First-principles data

BaO<sub>4</sub> (space group P-1) by PBE0 => ε<sub>inf</sub> 2.49, min. optical phonon freq. (Γ point) 34 cm-1, maximum zone-center phonon frequency with LO-TO splitting 1283 cm-1
K2NiF4-type Ca<sub>2</sub>GeO<sub>4</sub> (space group I4/mmm) by r²SCAN0 => ε<sub>inf</sub> 3.34, min. optical phonon freq. (Γ point) 164 cm-1, maximum zone-center phonon frequency with LO-TO splitting 843 cm-1
BiO2 (space group C2/c) by r²SCANh => ε<sub>inf</sub> 5.72, min. optical phonon freq. (Γ point) 58 cm-1, maximum zone-center phonon frequency with LO-TO splitting 683 cm-1
Ga<sub>2</sub>O<sub>7</sub>Si<sub>2</sub> (space group P2<sub>1</sub>/c) by HSE06 => ε<sub>inf</sub> 2.93, min. optical phonon freq. (Γ point) 101 cm-1, maximum zone-center phonon frequency with LO-TO splitting 1236 cm-1
V4O7 (space group P-1) by PBEsol+U => ε<sub>inf</sub> 12.34, wavenumber of the softest optical phonon 158 cm-1, maximum zone-center phonon frequency with LO-TO splitting 724 cm-1, highest principal index of refraction 4.00, maximum principal-axis Born charge Z* for V 6.44 e
Ag2InGaO4 (space group P-3m1) by r²SCANh => ε<sub>inf</sub> 4.99, min. optical phonon freq. (Γ point) 27 cm-1, maximum zone-center phonon frequency with LO-TO splitting 684 cm-1
FeGe<sub>2</sub>MgO<sub>6</sub> (space group C2/c) by HSE06, on the structure from r²SCAN+U => ε<sub>inf</sub> 3.40
Bi<sub>2</sub>Ca<sub>4</sub>O<sub>9</sub> (space group P-3c1) by r²SCANh => ε<sub>inf</sub> 3.80, min. optical phonon freq. (Γ point) 65 cm-1, maximum zone-center phonon frequency with LO-TO splitting 633 cm-1
Ni<sub>2</sub>O<sub>8</sub>PbV<sub>2</sub> (space group I4<sub>1</sub>cd) by HSE06, on the structure from r²SCAN+U => ε<sub>inf</sub> 4.74
ZrVO4 (space group P2/c) by HSE06, on the structure from r²SCAN => ε<sub>inf</sub> 5.53
Ba<sub>3</sub>Lu<sub>4</sub>O<sub>9</sub> (space group R32) by r²SCAN0 => ε<sub>inf</sub> 3.62, min. optical phonon freq. (Γ point) 21 cm-1, maximum zone-center phonon frequency with LO-TO splitting 709 cm-1
CaMgO<sub>2</sub> (space group P-4m2) by HSE06 => ε<sub>inf</sub> 2.90, min. optical phonon freq. (Γ point) 222 cm-1, maximum zone-center phonon frequency with LO-TO splitting 636 cm-1
Ca<sub>5</sub>STe<sub>4</sub> (space group I-4m2) by HSEsol => ε<sub>inf</sub> 4.32, min. optical phonon freq. (Γ point) 25 cm-1, maximum zone-center phonon frequency with LO-TO splitting 340 cm-1
Ca<sub>3</sub>MoO<sub>6</sub> (space group R-3) by r²SCANh => ε<sub>inf</sub> 3.81, min. optical phonon freq. (Γ point) 113 cm-1, maximum zone-center phonon frequency with LO-TO splitting 796 cm-1
CdS<sub>3</sub>Zn<sub>2</sub> (space group Cmc2<sub>1</sub>) by r²SCANh => ε<sub>inf</sub> 5.16, min. optical phonon freq. (Γ point) 58 cm-1, maximum zone-center phonon frequency with LO-TO splitting 341 cm-1
Ca<sub>3</sub>Ge<sub>2</sub>P<sub>4</sub> (space group P2<sub>1</sub>/c) by r2SCAN => ε<sub>inf</sub> 9.26